Calculated properties

## YScZnIn (F-43m, cubic), point defect V_In^0, 32-atom host supercell
PBEsol results
density of states within about 0.4 eV of the Fermi level: 0.844 states/eV per atom

## Ba2SrFe3O9 (P-3m1)
HSE06 results
calculated band gap: 0.00 eV